Computed values

| Compound | Space group | Method | Average volume per atom [A^3/atom] |
|---|---|---|---|
| TaAgSb2Te6 | P-1, No. 2 | r²SCAN+rVV10 | 30.0 |